Ru(CH2CHCHCH2)(PhEt) adsorbed on Ru(0001) precovered with 7.5 CO per nm² (1.59 nm² cell, PhEt: ethylbenzene) was studied in RPBE//rev-vdW-DF2 (remark: the same calculation in rev-vdW-DF2 missed its lab check on clean surfaces; an adsorbate's ring lies on the surface, and has nearly left its metal; an adsorbed state may be short-lived), where its adsorption energy, with more negative values meaning stronger binding equals 3.06 eV.